Calculated properties

F_O in low-density a-InGaZnO$_4$ (4.75 g/cm³), first shell of the O site before the defect is introduced: Ga at 1.82 Å, In at 2.06 and 2.11 Å
functional: HISS
remark: a learned potential made the glass; not checked against measurements; one site in one model
reaction energy for filling the oxygen vacancy with ½F$_2$ (charge state 0 → +1, Fermi level at the CBM, negative if favorable): -4.11 eV
reaction energy for filling the oxygen vacancy with ½F$_2$ (charge state +2 → +1, Fermi level at the CBM, negative if favorable): -4.95 eV

N occupying the oxygen site in amorphous 1:2:1 In-Ga-Zn oxide, at the oxygen site bound to gallium at 1.84 and 1.87 Å and to zinc at 2.33 Å before defect formation
functional: HISS
remark: a learned potential made the glass; not checked against measurements, and a related check on crystals missed; one site in one model
reaction energy for filling the oxygen vacancy with ½N$_2$ (charge state 0 → -1, Fermi level at the CBM, negative if favorable): 0.04 eV
reaction energy for filling the oxygen vacancy with ½N$_2$ (charge state +2 → -1, Fermi level at the CBM, negative if favorable): -0.90 eV

F dopant at the O site of amorphous In-Zn-O with cation ratio In:Zn = 1:3, in place of an O atom that was bonded to two Zn (1.92, 2.15 Å) and two In (2.17, 2.43 Å)
functional: DD-PBE0
remark: a learned potential made the glass; not checked against measurements; one site in one model
reaction energy for filling the oxygen vacancy with ½F$_2$ (charge state 0 → +1, Fermi level at the CBM, negative if favorable): -4.20 eV
reaction energy for filling the oxygen vacancy with ½F$_2$ (charge state +2 → +1, Fermi level at the CBM, negative if favorable): -4.68 eV

N occupying the oxygen site in amorphous 3:2:1 In-Ga-Zn oxide, in place of an O atom that was bonded to two Ga (1.88, 1.89 Å) and two In (2.25, 2.29 Å)
functional: r2SCAN
remark: a learned potential made the glass; not checked against measurements, and a related check on crystals missed; one site in one model
reaction energy for filling the oxygen vacancy with ½N$_2$ (charge state 0 → -1, Fermi level at the CBM, negative if favorable): 0.21 eV
reaction energy for filling the oxygen vacancy with ½N$_2$ (charge state +2 → -1, Fermi level at the CBM, negative if favorable): 0.14 eV

F on O's site in amorphous In-Zn oxide (In:Zn = 1:2), at an O site originally bonded to Zn at 2.02 Å, Zn at 2.04 Å, In at 2.09 Å, In at 2.16 Å
functional: HISS
remark: a learned potential made the glass; not checked against measurements; one site in one model
reaction energy for filling the oxygen vacancy with ½F$_2$ (charge state 0 → +1, Fermi level at the CBM, negative if favorable): -4.69 eV
reaction energy for filling the oxygen vacancy with ½F$_2$ (charge state +2 → +1, Fermi level at the CBM, negative if favorable): -4.73 eV

F occupying the oxygen site in amorphous 1:1:4 In-Ga-Zn oxide, in place of an O atom that was bonded to two Zn (1.97, 1.97 Å) and two In (2.08, 2.48 Å)
functional: HSE06
remark: a learned potential made the glass; not checked against measurements; one site in one model
reaction energy for filling the oxygen vacancy with ½F$_2$ (charge state 0 → +1, Fermi level at the CBM, negative if favorable): -4.08 eV
reaction energy for filling the oxygen vacancy with ½F$_2$ (charge state +2 → +1, Fermi level at the CBM, negative if favorable): -4.41 eV

F_O in a-Ga$_2$O$_3$, Ga–O bond distances of 1.82, 1.84 and 1.89 Å at this oxygen site before the defect is introduced
functional: HSE06 (relaxed in HSE06)
remark: a learned potential made the glass; not checked against measurements; one site in one model
reaction energy for filling the oxygen vacancy with ½F$_2$ (charge state 0 → +1, Fermi level at the CBM, negative if favorable): -3.38 eV
reaction energy for filling the oxygen vacancy with ½F$_2$ (charge state +2 → +1, Fermi level at the CBM, negative if favorable): -4.70 eV

F_O in a-In$_2$O$_3$, site: O, original coordination: 4 In (2.05, 2.11, 2.20, 2.23 Å)
functional: HSE06 (relaxed in HSE06)
remark: a learned potential made the glass; not checked against measurements; one site in one model
reaction energy for filling the oxygen vacancy with ½F$_2$ (charge state 0 → +1, Fermi level at the CBM, negative if favorable): -4.74 eV
reaction energy for filling the oxygen vacancy with ½F$_2$ (charge state +2 → +1, Fermi level at the CBM, negative if favorable): -4.56 eV